Calculations on Y_W in free-standing monolayer 2H-WS2 with r2SCAN+rVV10 (remark: not checked against measurements) yield a formation enthalpy of the neutral defect with respect to hcp Y and bcc W of 0.68 eV. Calculations on Ta on W's site beside O on Se's site in free-standing monolayer 2H-WSe2 with rev-vdW-DF2 (remark: not checked against measurements) yield a formation energy when neutral (from bcc Ta, O2 gas, bcc W and solid Se) of -2.67 eV. With rev-vdW-DF2, we obtain for O-site N in free-standing BiOCl single layer (remark: not checked against measurements) a formation energy when neutral (from N2 gas and O2 gas) of 4.92 eV. With r2SCAN+rVV10, we obtain for an adjacent V_Mo–H_ad pair in a free-standing 2H-MoS2 monolayer (remark: not checked against measurements) a formation energy when neutral (from H2 gas and bcc Mo) of 6.80 eV. Calculations on an adatom of F on free-standing monolayer GaTe with rev-vdW-DF2 (remark: the same atoms are lower as another defect; not checked against measurements) yield a neutral defect formation energy referenced to F2 gas of -1.59 eV. Calculations on Y_Te in free-standing monolayer 2H-MoTe2 with r2SCAN+rVV10 (remark: a lower bound, as the guest's own compounds aren't counted; not checked against measurements) yield an E_form (neutral, Mo-rich, hcp Y reservoir) of 0.65 eV and an E_form (neutral, Te-rich, hcp Y reservoir) of 0.98 eV. Calculations on In_N defect in a freestanding h-BN monolayer with r2SCAN+rVV10 (remark: a lower bound, as the guest's own compounds aren't counted; not checked against measurements) yield a neutral-state formation energy at B-rich chemical potentials, with solid indium as the In source of 6.13 eV and a neutral-state formation energy at N-rich chemical potentials, with solid indium as the In source of 8.81 eV. Calculations on an adatom of Au on free-standing monolayer SnS (puckered) with rev-vdW-DF2 (remark: not checked against measurements) yield a zero-charge defect formation energy, bulk fcc gold reservoir of 1.77 eV. With r2SCAN+rVV10, we obtain for C_Se in free-standing monolayer 2H-MoSe2 (remark: a lower bound, as the guest's own compounds aren't counted; not checked against measurements) an E_f (q = 0), Mo-rich, μ_C from graphite of 2.28 eV and an E_f (q = 0), Se-rich, μ_C from graphite of 3.30 eV. With hybrid DFT (HSE06), we obtain for OH on S's site in free-standing monolayer 1T-ZrS2 (remark: depends on the cell's size; a lower bound, as the guest's own compounds aren't counted; not checked against measurements) a formation energy of the neutral defect under Zr-rich conditions, with O from O2 gas and H from H2 gas of -4.20 eV and a formation energy of the neutral defect under S-rich conditions, with O from O2 gas and H from H2 gas of -1.55 eV. With rev-vdW-DF2, we obtain for Zn on Sn's site in free-standing monolayer 1T-SnSe2 (remark: not checked against measurements) a formation energy when neutral (from hcp Zn and α-Sn) of 0.86 eV. Calculations on Co substitutional at the Pt site of freestanding single-layer 1T-PtS2 with hybrid DFT (HSE06) (remark: a hybrid suits the metal reservoir poorly; not checked against measurements) yield a formation energy when neutral (from hcp Co and fcc Pt) of 0.96 eV. With r2SCAN+rVV10, we obtain for Mo adatom (on S face) on free-standing Janus 2H-MoSSe monolayer (remark: the same atoms are lower as another defect; not checked against measurements) a zero-charge defect formation energy, bcc molybdenum metal reservoir of 4.58 eV. Calculations on B on S's site in free-standing monolayer 1T-SnS2 with hybrid DFT (HSE06) (remark: the same atoms are lower as another defect; a lower bound, as the guest's own compounds aren't counted; not checked against measurements) yield a formation energy E_f of the neutral defect in the Sn-rich limit, relative to alpha-B of 4.18 eV and a formation energy E_f of the neutral defect in the S-rich limit, relative to alpha-B of 4.86 eV. Calculations on an adatom of H on free-standing monolayer arsenene (buckled honeycomb) with r2SCAN+rVV10 (remark: not checked against measurements) yield a neutral defect formation energy referenced to H2 gas of 1.08 eV. Calculations on interstitial Ga inside the layer in free-standing monolayer GaSe with hybrid DFT (HSE06) (remark: the same atoms are lower as another defect; not checked against measurements) yield a neutral defect formation energy relative to bulk Ga of 2.81 eV, a neutral-state formation energy at the Ga-rich chemical potential limit of 2.81 eV and a neutral-state formation energy at the Se-rich chemical potential limit of 4.23 eV. With hybrid DFT (HSE06), we obtain for a vacancy of Te beside a vacancy of Te across the layer in free-standing monolayer 2H-WTe2 (remark: not checked against measurements) a neutral defect formation energy relative to bulk Te of 4.10 eV, a neutral-state formation energy at the W-rich chemical potential limit of 3.71 eV and a neutral-state formation energy at the Te-rich chemical potential limit of 4.10 eV. Calculations on S replacing one Se atom in isolated 1L puckered SnSe with rev-vdW-DF2 (remark: a lower bound, as the guest's own compounds aren't counted; not checked against measurements) yield a formation energy E_f of the neutral defect in the Sn-rich limit, relative to alpha-S of -0.81 eV and a formation energy E_f of the neutral defect in the Se-rich limit, relative to alpha-S of -0.13 eV. Calculations on free-standing ML InSe containing one (OH)_Se center with rev-vdW-DF2 (remark: not checked against measurements) yield a formation energy when neutral (from O2 gas, H2 gas and solid Se) of -1.01 eV. Calculations on S-site O in free-standing GaS single layer with rev-vdW-DF2 (remark: not checked against measurements) yield a formation energy of the neutral defect, referenced to O2 gas and α-S of -1.41 eV.